Crystal, System, Method, Remark, Smallest eigenvalue of the static dielectric tensor, Second-largest eigenvalue of the total (electronic + ionic) dielectric tensor, Largest eigenvalue of the static dielectric tensor
In-doped rutile TiO2 with 2 In replacing Ti and 2 interstitial H per 8 formula units, "lowest arrangement found, stress-free, space group Pm, the ideal rutile cell's axes a ≤ b, single domain at 0 K and fixed strain", r2SCAN+rVV10 with PBEsol's Born charges and ε∞, "this method missed its lab check; another form of the cell is lower in this method; the cell is polar, so this may be a frozen ferroelectric's response; undoped rutile TiO2 comes out much too soft", 23.8, 49.6, 120